First-principles data

formula, system, method, remark, spin moment change Δms of the FM slab on coating [μB per molecule]
bare Co(0001), "ordered monolayer of the alkyne C6H10 (R-C≡CH → RCC* + ½ H2, R = butyl), 4.76 molecules per nm², 1 per cell", rev-vdW-DF2, not checked against measurements; uncertain by about 0.2 μB, -1.4